Simulation summary

Calculations on Ni5Al3 (space group Cmmm) (+3% biaxial strain in the (010) plane, other dimensions held) with DFT (PBEsol) yield a computed band gap of 0.00 eV.
With DFT (PBEsol), we obtain for Rb2SnZn2Te4 (space group C2/m) a computed smallest direct gap of 0.822 eV.